Formula & Space group & System & Functional & Remark & Result \\
\hline
Ir(111) + 1/4 ML O (fcc hollows, 2×2) & - & band of the C-H stretch of CH bonded to two C, Ir and Pt (mixed with the symmetric C-H stretch of CH3 bonded to Pt; one mode per cell) at the reacting site after the step Pt(MeCp)Me3 → C9H15Pt* + H* (Pt(MeCp)Me3 dissociates at a C-H bond of the ring's methyl), 1.0 nm² supercell & PBEsol & the product may have lower forms & mean bond distance of the stretching bonds 1.111 Å \\
bixbyite Dy2O3 & - & interstitial Ag atom (Ag_i) & DD-RSH-CAM & this charge state isn't settled & Ag–O nearest-neighbour bond length for charge -3 2.38 Å \\
adsorbed CH2CH2OH on Mo(110) with preadsorbed C6H6 at 1.7 per nm² & - & 1.75 nm² surface supercell & rev-vdW-DF2 & - & internal O-H bond length of the adsorbate 0.99 Å \\
the gas-phase protolysis Ti(N(CH3)2)2Cl2 + N2H4 → Ti(N(CH3)2)(NH2NH)Cl2 + HN(CH3)2 & - & - & ωB97X-D3(BJ) & - & activation entropy at 298 K and 1 bar relative to the separated reactants on the singlet surface -200.5 J/(mol K); ZPE contribution to ΔH‡ relative to the separated reactants on the singlet surface -1.8 kJ mol⁻¹ \\
OZn & - & vacancy-S pair (V_O–S_O), net magnetization 0 μB (q = +2), 1 μB (q = +1), metastable geometry for q = +1 & DD-r2SCAN & one charge is never the lowest (negative U); such values missed their lab check & lattice relaxation energy in charge state +2, starting from the relaxed structure of charge state +1 1.31 eV; S (q = +2, from the q = +1 geometry) 82; effective vibrational quantum ħΩ at charge +2 along the generalized coordinate Q between charge states +2 and +1 14 meV; effective vibrational quantum ħΩ at charge +1 along the generalized coordinate Q between charge states +2 and +1 16 meV; 0 K emission peak width (FWHM) for capture of a VBM hole by the +1 charge state 0.41 eV \\
orthorhombic Ni2Si & Pnma & interstitial Zn atom (Zn_i) & optB86b-vdW on r2SCAN geometries & not checked against measurements; it pushes an atom of Si off its site & solution energy of Zn relative to bulk Zn 3.63 eV \\
Zn–S bond cleavage in Zn(OH)(H2O)2-SH (a cluster model of ZnS) by OH⁻ in aqueous solution & - & 3 additional explicit water molecules, 1 M etchant, hydrolysis & LC-ωPBE-D3(BJ)/SMD//B3LYP-D4 & this method missed its lab check; the metal has fewer neighbors than in many solids, so may react far more easily than its film; the metal may hold too few waters; ωB97M-V's barriers on metals are below measured ones & Δ‡G at 25 °C (greatest increase from the reactants or any preceding local minimum) 62.7 kJ mol⁻¹; log10 of the Eyring rate constant per bond (s⁻¹) at 25 °C and 1 M etchant 1.8 \\
amorphous SiO2 with 4.1 OH/nm² & - & band of the antisymmetric Si-O stretch of O bonded to two Si (one mode per cell) at the reacting site before the step O-H* + O-SiH3* → (O)2SiH2* + H2 (earlier: SiH3(NiPr2) binds at O-H and loses NiPr2 as HNiPr2), 1.5 nm² supercell & r2SCAN+rVV10 & one small patch, and a learned potential made the glass & mean bond distance of the stretching bonds 1.637 Å; Cartesian IFC between the bonded atoms in the bond direction 24.1 eV/Å²; relative contribution of the named vibration to the band 62 % \\
P at the CSL interface of Ir(111) with two graphene layers & - & solute density one per 0.83 nm², 13:16 coincidence cell, 13.9° rotation, graphene strained by -0.5% and -0.5% & r2SCAN+rVV10 & not checked against measurements; an idealized interface, with no sites tried inside the graphene & energy change on moving the solute from a substitutional site in bulk Ir to the most stable segregation site -2.35 eV \\
monoclinic HfO2(010) between Mo(110) electrodes with 5.6 more O per nm² & - & Mo atom (bonded to 2 O at 2.06 to 2.09 Å and 9 Mo at 2.64 to 3.48 Å; bonded to the added O; in the electrode's outer plane) at interstitial O (1.5 Å outside the electrode's outer plane) in a stack & PBEsol ΔSCF on r2SCAN geometries & atoms' shifts narrowly missed their lab check; one small model of the interface & Fermi-level-referenced Mo 3d5/2 binding energy (calibrated with one measured line) 228.32 eV; Mo 3d core-level shift (CLS) referenced to the mean binding energy within the electrode in the absence of the defect 0.14 eV; initial-state Mo 3d CLS vs. the mean electrode-interior line without the defect 0.30 eV; final-state contribution to the Mo 3d core-level shift relative to the mean line inside the electrode without the defect -0.16 eV \\
Si3H8 on Si-terminated NiSi2(111) with 8.7 Cl atoms per nm² preadsorbed & - & 1.15 nm² surface supercell & rev-vdW-DF2 & this method missed its lab check on clean surfaces; the surface itself rearranges & adsorbate binding energy (negative = attractive) -0.37 eV; change in adsorbate binding energy from the clean surface (positive = weakened, negative = strengthened) 0.16 eV \\
SiCl3N(CH3)2 adsorbed on Ni/Si-terminated NiSi(010) (axes b < a < c) & - & - & rev-vdW-DF2 & - & internal C-N bond length of the adsorbate 1.47 Å; internal N-Si bond length of the adsorbate 1.72 Å; longest Si–Cl bond in the adsorbed species 2.06 Å \\
TiSi2O6 (amorphous) & - & one N2 molecule & r2SCAN+rVV10 & not checked against measurements; a learned potential made the glass & ΔE_sol (free gas → lowest-energy site, negative if exothermic, median over 5 cells) -0.30 eV; ZPE-corrected solution energy at the most stable site (relative to the free gas, negative if bound, median of 5 cells) -0.28 eV \\
AlN & - & Os replacing Al (Os_Al), charge +3, spin 1, about C3v symmetry, nucleus: N with 1 Os at 1.90 Å and 3 Al at 2.01 Å, 1.9 Å from the atom with the most spin & DD-PBE0 on HSE06 geometries & - & a_iso(¹⁴N) 0.57 MHz; ¹⁴N dipolar HFCC A_dip (A∥ = A_iso + 2A_dip) -2.79 MHz; e²Qq/h (¹⁴N) 2.09 MHz; net unpaired spin inside the atomic Voronoi polyhedron 0.173 electrons \\
amorphous In-Ga oxide (In:Ga = 1:5) & - & O atom (bonded to 1 In and 2 Ga; 2.63 Å from the defect) at interstitial H (charge -1; as H on metal; nearest metals Ga at 1.6 Å, In at 2.3 Å, Ga at 3.0 Å, In at 3.1 Å and Ga at 3.2 Å) & LAK on r2SCAN geometries & such values missed their lab check; a learned potential made the glass; usually not the lowest form at this charge & ¹⁷O QCC (C_Q) 4.18 MHz \\
hydrogen-passivated (2×1) reconstruction of the germanium (001) surface, outside the reaction site & - & reaction Ge2H6(g) → Ge2H5* + H* (dissociative adsorption; Ge2H5 goes to the Ge atom and H to the Sn atom) at the two atoms of one dimer (bare Ge and bare Sn), surface cell area 2.56 nm² & HSE06-D3(BJ)//r2SCAN+rVV10 with a ωB97M-V cluster correction & r2SCAN+rVV10 missed its lab check on barriers & E_a (relative to the adsorbed state) 1.27 eV; relative energy of the transition state (zero = separated reactants) 0.60 eV; activation energy of the reverse reaction 2.28 eV; overall energy barrier (largest rise from any state to a later one) 1.27 eV \\